At the DFT-r2SCAN level, the neutral Mg vacancy (V_Mg) (12-fold site) in Mg2RhZr (P4mm) (32-atom supercell) shows a mean radial displacement of the defect's first coordination shell (positive outward) of 0.000 Å and a maximum displacement of a host atom from its unrelaxed position of 0.202 Å.
At the DFT-r2SCAN level, the (110) surface of Ba2YMoO6 (Fm-3m) (5.9 Å film) shows a calculated bandgap of 0.00 eV.
According to OFR2, a neutral Hg vacancy (site 1 of 4) in Hg2ZnSTe2 (Cm) (36-atom cell, from the pure elements) (remark: doubtful: it includes the strain energy of another functional's geometry) has an E_form of 0.80 eV.
According to MGGAC, 2H-molybdenum disulfide (P63/mmc) has a calculated largest energy gap near the Fermi level of 1.045 eV and a calculated occupied-unoccupied gap of 1.045 eV.
According to HISS, substitutional Ge on the Sn site (Ge_Sn) in K2O6SnTa (Fm-3m) (1 out of 4) has a density of states within about 0.4 eV of the Fermi energy of 0.386 states/eV per atom.
At the DFT-PBEsol level, Co3Cr (Pm-3m) shows a unit-cell parameter a of 3.443 Å, an average distance from each atom to its closest neighbor of 2.435 Å and a mean bond length at the Co site for 12-fold coordination of 2.435 Å.
According to HISS, a (110)-oriented film of Rh8Ti (~11 Å thick ({100} of the parent cubic lattice), outermost Rh replaced by Pt) has a density of states within about 0.2 eV of the Fermi energy of 0.562 states/eV per atom.
At the MVS level, a neutral Co vacancy in TiCoAl2 (P4/mmm) (32-atom cell) shows a density of states within about 0.4 eV of the Fermi energy of 0.717 states/eV per atom.
According to r2SCAN+SOC, a two-dimensional crystal of Bi2Ga2Sb2Te9 (C2/m) (1-layer slab) has an ionization energy of 4.98 eV.
According to DFT-r2SCAN, LiRhSe2 (P-3m1) has a strong optical absorption onset E_onset at 10 μm⁻¹ of 1.149 eV, a reflectivity R(λ = 589 nm) of 44.45 %, an absorption index k at 589 nm of 2.128 and an index of refraction at 193 nm of 2.122.
At the rSCAN level, substitutional Ge on the P site (Ge_P) in H6NO4P (I-42d) (1 out of 4) (remark: doubtful: it includes the strain energy of another functional's geometry) shows a substitution energy of 4.90 eV.
At the DFT-r2SCAN level, a Hf2In3Zr(010) slab (Cmmm) (19.7 Å thick film) shows a surface energy γ of 1.42 J m⁻².